Crystal & Case & Method & Remark & ¹⁷O NMR quadrupolar coupling parameter C_Q [MHz] & Quadrupole asymmetry parameter η \\
\hline
glassy InGaZnO4 & O atom (bonded to 1 In, 2 Ga and 1 Zn; 2.72 Å from the defect) at an O vacancy (charge 0; the missing O was bonded to 2 Ga and 1 Zn; nearest metals Ga at 1.6 Å, Ga at 1.6 Å, Zn at 2.0 Å, Zn at 3.8 Å and In at 3.8 Å) & r²SCAN & such values missed their lab check; a learned potential made the glass & 3.90 & 0.82 \\